Relaxed structures from a DFT study of O on As's site at the As core of the Frank partial of vacancy type in GaAs (F-43m)

They can include metastable forms and reference structures, such as a clean host or a free molecule. Learned potentials proposed many of the starting structures, and made any amorphous part.

The defect in the dipole's cell (As307Ga308O, net moment 1 μB), relaxed in r2SCAN:
616
Lattice="21.3215 -21.2769 -1.8854 20.0624 21.2769 1.9412 0 0 16.0337" pbc="T T T"
As 24.012 -11.877 0.048
Ga 26.343 -11.055 0.013
As 26.315 -8.591 0.032
Ga 28.558 -7.611 0.003
As 33.077 -7.403 0.038
Ga 7.853 -6.674 0.043
As 28.519 -5.201 0.023
Ga 24.016 -4.548 0.042
As 7.894 -4.21 0.033
Ga 30.556 -3.866 0.038
Ga 10.261 -3.69 -0.042
Ga 3.348 -2.975 0.031
As 24.096 -2.112 0.038
Ga 29.536 -1.688 0.037
Ga 26.359 -1.224 0.021
As 3.495 -0.49 0.046
As 19.123 -18.334 0.092
Ga 21.515 -17.575 0.094
As 21.624 -15.113 0.073
Ga 23.994 -14.342 0.059
Ga 16.963 -14.101 0.078
As 17.017 -11.635 0.071
Ga 19.366 -10.95 0.066
Ga 12.434 -10.419 0.078
As 19.39 -8.499 0.062
As 12.449 -7.965 0.088
Ga 21.716 -7.758 0.053
Ga 14.818 -7.405 0.056
Ga 35.28 -6.23 0.057
As 21.713 -5.31 0.052
As 14.846 -4.972 0.053
Ga 17.192 -4.339 0.062
As 35.285 -3.709 0.053
Ga 37.643 -2.836 0.058
As 17.24 -1.916 0.079
Ga 19.556 -1.174 0.062
Ga 12.646 -0.783 0.069
As 37.717 -0.341 0.05
As 12.679 1.549 0.823
Ga 9.81 7.554 1.647
As 9.61 10.03 1.837
As 7.572 6.159 1.879
As 13.947 7.661 1.903
Ga 16.221 8.582 1.941
Ga 11.704 11.396 1.918
As 25.212 -15.146 2.045
Ga 27.597 -14.304 1.988
As 27.529 -11.801 2.027
Ga 29.741 -10.641 1.987
As 29.786 -8.166 2.017
Ga 25.174 -7.776 2.04
Ga 31.898 -6.756 2.045
As 25.16 -5.322 2.043
Ga 27.416 -4.384 2.028
As 31.891 -4.245 2.045
As 4.487 -3.864 2.035
Ga 6.872 -3.222 2.049
As 27.72 -1.95 2.032
Ga 22.989 -1.253 2.047
As 34.07 -0.29 2.043
Ga 4.81 0.302 2.022
Ga 31.873 1 2.031
As 22.974 1.176 2.043
Ga 25.284 1.95 2.033
Ga 18.505 2.103 2.047
As 5.006 2.805 2.001
As 32.159 3.481 2.022
Ga 7.431 3.572 2.005
Ga 34.547 4.036 2.025
As 25.285 4.357 2.022
As 18.483 4.532 2.024
Ga 27.634 4.92 2.019
Ga 20.783 5.302 2.015
As 34.664 6.52 2.014
As 27.717 7.353 2.005
As 20.815 7.739 1.99
Ga 30.1 7.853 2.009
Ga 23.136 8.47 1.996
As 30.125 10.308 2
As 23.173 10.911 1.983
As 16.285 11.03 1.956
Ga 25.515 11.583 1.989
Ga 18.593 11.86 1.967
As 25.55 14.028 1.978
As 18.627 14.319 1.958
Ga 20.967 15.095 1.967
As 21.039 17.557 1.96
As 22.708 -18.402 2.099
Ga 17.953 -17.483 2.095
As 18.088 -15.006 2.082
Ga 20.456 -14.276 2.077
As 20.507 -11.812 2.068
As 13.557 -11.342 2.072
Ga 22.849 -11.05 2.054
Ga 15.912 -10.722 2.076
As 22.86 -8.59 2.054
As 15.93 -8.27 2.075
As 8.955 -7.588 2.055
Ga 18.279 -7.627 2.069
Ga 11.306 -6.99 2.063
As 18.296 -5.187 2.07
As 11.319 -4.507 2.066
Ga 20.613 -4.458 2.06
Ga 13.73 -4.154 2.067
Ga 34.059 -2.914 2.051
As 20.68 -2.018 2.059
As 13.703 -1.758 2.077
Ga 16.075 -1.08 2.062
As 7.14 -0.728 2.054
Ga 38.959 0.464 2.053
As 16.232 1.318 2.069
Ga 13.817 5.252 2.084
As 11.397 4.765 2.242
As 12.681 1.541 3.324
As 10.842 6.977 3.774
Ga 12.858 8.33 3.947
As 12.898 10.763 3.936
As 15.153 14.278 3.949
Ga 26.322 -11.056 4.043
As 26.311 -8.593 4.046
As 12.452 -7.949 4.045
Ga 28.542 -7.59 4.023
As 28.511 -5.188 4.034
Ga 30.555 -3.864 4.046
Ga 3.35 -2.966 4.03
Ga 29.533 -1.689 4.018
Ga 19.546 -1.163 4.049
Ga 26.361 -1.233 4.049
As 3.502 -0.481 4.003
Ga 1.169 0.403 3.996
As 30.532 0.506 4.04
Ga 35.365 0.529 4.038
As 26.387 1.149 4.047
Ga 21.837 2.019 4.044
Ga 15.004 2.149 3.982
As 8.554 2.61 4.044
As 35.629 3.058 4.033
Ga 3.786 3.656 3.985
As 28.728 4.117 4.044
As 15.086 4.54 4.026
As 21.881 4.453 4.027
Ga 31.12 4.478 4.039
Ga 24.195 5.188 4.038
Ga 17.363 5.362 4.02
As 31.214 6.934 4.019
Ga 33.583 7.476 4.022
As 24.253 7.616 4
As 17.375 7.793 3.961
Ga 26.598 8.264 3.988
Ga 19.686 8.583 3.985
As 26.635 10.696 3.987
As 19.732 11.031 3.976
Ga 29.012 11.231 4.001
Ga 15.128 11.804 3.961
Ga 22.06 11.784 3.984
As 22.107 14.24 3.974
Ga 24.46 14.943 3.984
Ga 17.468 15.143 3.96
As 17.506 17.611 3.951
Ga 19.873 18.405 3.959
As 19.975 20.882 3.95
As 19.127 -18.334 4.102
Ga 21.519 -17.578 4.104
As 21.63 -15.116 4.079
Ga 24.001 -14.347 4.06
Ga 16.969 -14.106 4.087
As 24.001 -11.882 4.061
As 17.022 -11.64 4.078
Ga 19.373 -10.953 4.076
Ga 12.44 -10.404 4.061
As 19.395 -8.501 4.072
Ga 21.723 -7.763 4.064
Ga 14.817 -7.38 4.088
As 33.076 -7.425 4.053
Ga 7.856 -6.662 4.063
Ga 35.278 -6.238 4.063
As 21.718 -5.314 4.063
As 14.836 -4.941 4.1
Ga 24.023 -4.554 4.053
Ga 17.185 -4.323 4.071
As 7.898 -4.192 4.071
As 35.283 -3.713 4.054
Ga 37.642 -2.837 4.065
As 24.096 -2.117 4.055
As 17.228 -1.899 4.058
Ga 12.677 -0.77 4.094
As 37.715 -0.341 4.055
Ga 8.242 0.108 4.143
As 19.532 1.27 4.083
Ga 10.995 3.266 4.112
Ga 10.262 -3.657 4.169
As 10.339 -1.231 4.803
Ga 28.604 1.826 4.8
Ga 9.545 7.464 5.806
As 7.386 6.167 5.921
As 13.994 7.556 5.949
As 9.588 9.978 5.882
Ga 11.694 11.36 5.938
Ga 29.717 -10.611 6.003
As 29.78 -8.142 6.03
As 4.467 -3.857 6.042
As 27.74 -1.958 6.048
Ga 4.668 0.34 6.029
Ga 31.933 0.88 6.041
As 22.923 1.169 6.047
Ga 25.205 1.914 6.037
As 4.966 2.822 6
As 32.158 3.418 6.031
Ga 7.386 3.616 6.016
Ga 34.535 4.026 6.036
As 25.318 4.343 6.027
As 18.459 4.551 6.046
Ga 13.867 5.109 6.048
Ga 27.654 5.057 6.025
Ga 20.769 5.295 6.031
As 34.667 6.512 6.029
As 27.701 7.453 6.014
As 20.823 7.737 5.988
Ga 30.102 7.874 6.017
Ga 16.242 8.535 5.987
Ga 23.142 8.475 5.998
As 30.133 10.326 6.008
As 23.178 10.915 5.99
As 16.282 10.998 5.965
Ga 25.525 11.571 5.997
Ga 18.588 11.851 5.978
As 25.557 14.023 5.991
As 18.626 14.314 5.967
Ga 20.967 15.096 5.975
As 21.041 17.559 5.964
As 22.707 -18.404 6.117
Ga 17.956 -17.482 6.104
As 25.164 -15.151 6.087
As 18.099 -15.004 6.093
Ga 20.473 -14.277 6.093
Ga 27.514 -14.312 6.062
As 20.512 -11.813 6.082
As 27.516 -11.804 6.055
As 13.547 -11.32 6.077
Ga 22.856 -11.055 6.077
Ga 15.911 -10.733 6.081
As 22.866 -8.594 6.069
As 15.932 -8.286 6.079
Ga 25.18 -7.781 6.061
As 8.974 -7.59 6.063
Ga 18.277 -7.626 6.075
Ga 11.358 -7.102 6.074
Ga 31.897 -6.745 6.052
As 25.165 -5.326 6.058
As 18.289 -5.187 6.074
As 11.405 -4.671 6.077
Ga 20.605 -4.459 6.064
Ga 27.424 -4.393 6.052
As 31.889 -4.234 6.053
Ga 13.731 -3.99 6.092
Ga 6.832 -3.176 6.063
Ga 34.074 -2.927 6.059
As 20.646 -2.021 6.064
As 13.828 -1.532 6.122
Ga 22.961 -1.26 6.053
Ga 16.18 -1.014 6.074
As 6.922 -0.644 6.08
As 34.131 -0.318 6.051
Ga 38.968 0.463 6.061
As 16.003 1.391 6.106
Ga 18.346 2.126 6.064
As 12.076 3.46 6.292
As 10.372 -1.191 7.333
Ga 28.604 1.829 7.273
As 10.7 6.906 7.842
Ga 12.829 8.233 7.943
As 12.881 10.695 7.941
As 7.913 -4.183 8.045
Ga 10.273 -3.624 7.977
Ga 3.354 -2.959 8.046
Ga 26.357 -1.226 8.036
Ga 8.328 0.208 7.955
Ga 1.167 0.402 8.036
As 30.53 0.508 8.039
As 26.386 1.155 8.03
As 19.532 1.272 8.041
Ga 21.837 2.022 8.048
As 8.592 2.819 8.037
As 35.632 3.055 8.04
Ga 3.785 3.651 8.007
As 28.727 4.124 8.011
As 21.882 4.457 8.037
Ga 31.121 4.479 8.018
Ga 24.195 5.19 8.014
As 31.214 6.936 8.018
Ga 33.579 7.491 8.025
As 24.244 7.619 8.013
As 17.436 7.794 7.988
Ga 26.591 8.264 8.033
Ga 19.729 8.588 7.994
As 26.633 10.696 8.013
As 19.745 11.036 7.983
Ga 29.009 11.232 8.011
Ga 15.114 11.778 7.96
Ga 22.068 11.791 7.991
As 22.109 14.245 7.982
As 15.144 14.264 7.956
Ga 24.458 14.95 7.987
Ga 17.464 15.139 7.966
As 17.507 17.611 7.958
Ga 19.88 18.408 7.966
As 20.001 20.886 7.957
As 19.127 -18.333 8.112
Ga 21.52 -17.574 8.119
As 21.639 -15.113 8.109
Ga 24.015 -14.343 8.117
Ga 16.97 -14.102 8.094
As 24.014 -11.88 8.088
As 17.021 -11.637 8.087
Ga 26.343 -11.063 8.085
Ga 19.371 -10.951 8.084
Ga 12.435 -10.412 8.092
As 26.32 -8.598 8.07
As 19.394 -8.499 8.077
As 12.45 -7.956 8.101
Ga 21.72 -7.76 8.071
Ga 28.561 -7.615 8.065
Ga 14.815 -7.382 8.072
As 33.074 -7.425 8.056
Ga 7.864 -6.654 8.059
Ga 35.276 -6.239 8.072
As 21.714 -5.311 8.067
As 28.521 -5.203 8.06
As 14.838 -4.942 8.069
Ga 24.018 -4.55 8.058
Ga 17.185 -4.315 8.077
Ga 30.556 -3.865 8.061
As 35.284 -3.714 8.069
Ga 37.642 -2.838 8.074
As 24.094 -2.113 8.053
As 17.222 -1.891 8.096
Ga 29.535 -1.689 8.056
Ga 19.541 -1.161 8.078
Ga 12.674 -0.563 8.111
As 3.502 -0.473 8.058
As 37.717 -0.342 8.067
Ga 35.367 0.527 8.063
Ga 10.716 4.392 8.1
As 15.078 4.547 8.1
Ga 17.358 5.364 8.07
Ga 14.905 2.148 8.222
As 12.544 1.777 8.908
Ga 9.483 7.588 9.827
As 9.551 10.049 9.916
Ga 11.698 11.362 9.937
As 4.502 -3.846 10.048
Ga 6.889 -3.182 10.046
As 27.718 -1.943 10.05
As 7.174 -0.669 10.031
Ga 4.817 0.31 10.038
Ga 31.875 1 10.047
Ga 25.281 1.953 10.044
As 4.983 2.81 10.028
As 32.161 3.481 10.037
Ga 7.386 3.599 10.029
Ga 34.549 4.036 10.041
As 25.282 4.36 10.035
Ga 27.632 4.923 10.035
Ga 20.785 5.309 10.047
As 7.396 6.171 9.967
As 34.669 6.52 10.029
As 27.716 7.355 10.021
As 14.083 7.69 9.951
As 20.815 7.747 10.022
Ga 30.1 7.855 10.024
Ga 23.136 8.477 10.02
Ga 16.324 8.608 9.983
As 30.127 10.31 10.015
As 23.18 10.92 10.001
As 16.308 11.048 9.971
Ga 25.522 11.595 10.006
Ga 18.611 11.876 9.982
As 25.56 14.043 9.994
As 18.638 14.332 9.974
Ga 20.977 15.107 9.984
As 21.046 17.567 9.976
As 22.712 -18.403 10.127
Ga 17.953 -17.484 10.113
As 25.237 -15.15 10.131
As 18.088 -15.007 10.101
Ga 20.457 -14.277 10.103
Ga 27.635 -14.307 10.141
As 20.505 -11.813 10.09
As 27.56 -11.805 10.098
As 13.557 -11.342 10.084
Ga 22.846 -11.05 10.086
Ga 15.911 -10.719 10.087
Ga 29.805 -10.674 10.135
As 22.859 -8.589 10.076
As 15.93 -8.267 10.082
As 29.799 -8.187 10.074
Ga 25.172 -7.775 10.069
As 8.96 -7.584 10.067
Ga 18.278 -7.622 10.08
Ga 11.309 -6.979 10.075
Ga 31.897 -6.762 10.067
As 25.158 -5.32 10.062
As 18.294 -5.182 10.078
As 11.322 -4.494 10.075
Ga 20.61 -4.453 10.071
Ga 27.412 -4.375 10.052
As 31.894 -4.248 10.061
Ga 13.725 -4.102 10.079
Ga 34.059 -2.916 10.067
As 20.676 -2.014 10.069
As 13.683 -1.698 10.085
Ga 22.985 -1.249 10.06
Ga 16.063 -1.056 10.094
As 34.071 -0.29 10.058
Ga 38.96 0.465 10.07
As 22.97 1.18 10.052
As 16.22 1.34 10.094
Ga 18.494 2.111 10.071
As 18.486 4.541 10.069
Ga 13.963 5.297 10.124
As 11.546 4.831 10.509
As 12.711 1.537 11.471
As 10.833 6.93 11.743
Ga 12.866 8.337 11.914
Ga 3.35 -2.971 12.043
Ga 29.536 -1.686 12.033
As 3.5 -0.488 12.013
Ga 1.17 0.401 12.014
Ga 15.022 2.147 12.036
As 35.628 3.057 12.05
Ga 3.792 3.65 12.03
As 31.214 6.934 12.033
Ga 33.583 7.476 12.035
As 24.256 7.619 12.021
As 17.376 7.8 12.034
Ga 26.6 8.267 12.005
Ga 19.69 8.588 12.029
As 26.638 10.7 12.003
As 12.891 10.768 11.958
As 19.737 11.037 11.996
Ga 29.015 11.234 12.015
Ga 15.126 11.801 11.967
Ga 22.066 11.791 12.002
As 22.115 14.249 11.991
As 15.152 14.276 11.963
Ga 24.469 14.957 12
Ga 17.468 15.143 11.974
As 17.506 17.611 11.967
Ga 19.874 18.406 11.975
As 19.976 20.883 11.967
As 19.125 -18.335 12.121
Ga 21.518 -17.579 12.127
As 21.626 -15.117 12.108
Ga 23.997 -14.348 12.105
Ga 16.961 -14.106 12.1
As 24.003 -11.881 12.089
As 17.016 -11.64 12.091
Ga 26.328 -11.059 12.083
Ga 19.365 -10.951 12.091
Ga 12.441 -10.407 12.073
As 26.31 -8.592 12.071
As 19.39 -8.499 12.084
As 12.452 -7.954 12.054
Ga 21.716 -7.758 12.078
Ga 28.539 -7.58 12.051
Ga 14.817 -7.383 12.092
As 33.086 -7.423 12.064
Ga 7.853 -6.668 12.071
Ga 35.28 -6.236 12.078
As 21.714 -5.31 12.075
As 28.506 -5.18 12.056
As 14.839 -4.944 12.093
Ga 24.017 -4.547 12.067
Ga 17.188 -4.327 12.084
As 7.894 -4.199 12.068
Ga 30.555 -3.863 12.06
As 35.285 -3.713 12.069
Ga 37.642 -2.836 12.082
As 24.095 -2.111 12.066
As 17.233 -1.904 12.07
Ga 19.549 -1.166 12.066
Ga 26.359 -1.226 12.063
Ga 12.667 -0.782 12.144
As 37.716 -0.34 12.072
As 30.533 0.508 12.056
Ga 35.365 0.528 12.055
As 26.386 1.155 12.06
As 19.544 1.266 12.092
Ga 21.846 2.019 12.059
As 8.558 2.58 12.052
As 28.729 4.118 12.058
As 15.081 4.541 12.127
As 21.889 4.454 12.051
Ga 31.121 4.478 12.054
Ga 24.201 5.189 12.057
Ga 17.366 5.366 12.076
Ga 10.26 -3.682 12.181
Ga 8.243 0.081 12.158
Ga 11 3.182 12.225
As 10.331 -1.267 12.827
Ga 28.605 1.828 12.815
Ga 29.818 -10.67 13.923
As 9.761 9.749 13.903
As 29.797 -8.182 14.025
Ga 4.657 0.31 14.048
As 4.986 2.785 14.029
As 32.156 3.418 14.047
As 25.326 4.342 14.044
Ga 27.66 5.057 14.041
As 7.573 6.06 14.044
As 34.662 6.512 14.043
As 27.704 7.453 14.029
As 13.888 7.636 14.011
As 20.827 7.734 14.021
Ga 30.104 7.874 14.032
Ga 23.146 8.474 14.022
Ga 16.185 8.57 14.034
As 30.134 10.325 14.023
As 23.177 10.914 14.008
As 16.275 11.02 13.984
Ga 11.644 11.364 13.954
Ga 25.523 11.569 14.014
Ga 18.587 11.856 13.995
As 25.554 14.02 14.006
As 18.625 14.317 13.983
Ga 20.966 15.095 13.99
As 21.04 17.557 13.98
As 22.715 -18.407 14.133
Ga 17.95 -17.482 14.12
As 25.209 -15.157 14.1
As 18.084 -15.004 14.108
Ga 20.452 -14.275 14.105
Ga 27.592 -14.341 14.089
As 20.502 -11.811 14.096
As 27.57 -11.822 14.054
As 13.545 -11.322 14.093
Ga 22.842 -11.047 14.087
Ga 15.908 -10.735 14.095
As 22.857 -8.586 14.082
As 15.93 -8.29 14.088
Ga 25.169 -7.768 14.07
As 8.969 -7.597 14.077
Ga 18.275 -7.631 14.089
Ga 11.356 -7.127 14.087
Ga 31.893 -6.752 14.056
As 25.159 -5.315 14.071
As 18.291 -5.194 14.087
As 11.407 -4.703 14.086
Ga 20.606 -4.462 14.08
Ga 27.416 -4.376 14.064
As 31.89 -4.237 14.066
Ga 13.741 -4.047 14.1
As 4.451 -3.88 14.056
Ga 6.817 -3.226 14.066
Ga 34.073 -2.929 14.074
As 20.653 -2.026 14.077
As 27.739 -1.945 14.062
As 13.846 -1.6 14.123
Ga 22.966 -1.261 14.069
Ga 16.194 -1.047 14.098
As 6.894 -0.712 14.064
As 34.13 -0.319 14.067
Ga 38.968 0.462 14.078
Ga 31.933 0.88 14.057
As 22.93 1.167 14.062
As 16.052 1.359 14.115
Ga 25.211 1.914 14.054
Ga 18.387 2.115 14.083
Ga 7.42 3.533 14.055
Ga 34.533 4.026 14.052
As 18.473 4.54 14.079
Ga 13.832 5.218 14.106
Ga 20.781 5.294 14.056
As 11.463 4.474 14.275
Ga 10.091 6.665 14.268
As 10.327 -1.269 15.35
Ga 28.605 1.829 15.289
Ga 8.232 0.051 15.99
As 26.388 1.156 16.049
Ga 3.8 3.643 16.024
As 28.729 4.123 16.028
Ga 31.121 4.479 16.035
Ga 24.206 5.186 16.032
As 31.213 6.935 16.035
O 10.821 7.41 15.988
Ga 33.577 7.49 16.041
As 24.252 7.615 16.03
As 17.393 7.785 16.006
Ga 12.59 8.272 15.979
Ga 26.597 8.26 16.05
Ga 19.7 8.579 16.013
As 12.864 10.729 15.952
As 26.631 10.692 16.029
As 19.73 11.026 16
Ga 29.006 11.227 16.027
Ga 15.105 11.783 15.984
Ga 22.057 11.778 16.009
As 22.097 14.232 15.998
As 15.142 14.268 15.974
Ga 24.446 14.931 16.004
Ga 17.461 15.138 15.984
As 17.507 17.61 15.975
Ga 19.879 18.405 15.983
As 20 20.883 15.974
Ga 1.166 0.399 16.053
As 30.531 0.508 16.055
Ga 35.365 0.526 16.08
As 19.552 1.258 16.062
Ga 21.853 2.015 16.068
As 8.547 2.542 16.068
As 35.628 3.055 16.057
As 21.897 4.448 16.054
As 15.02 4.546 16.113
Ga 17.325 5.354 16.071
Ga 15.007 2.154 16.197
Ga 10.935 3.285 16.33
